Simulation summary

crystal  space group  method  energy above competing phases [meV/atom]
orthorhombic AuAl₅Si₄  Cmcm  r2SCAN meta-GGA  129
monoclinic SnGeS₃  P2₁/m  rev-vdW-DF2  38